First-principles data

r²SCAN gives a vanadium-on-Ti substitution in L12 TiAl3 (Pm-3m) (1 of 8 replaced) an a-axis length of 3.946 Å, an average of the 12 shortest interatomic distances from the doping site of 2.771 Å and a change in cell volume per atom of -0.780 %.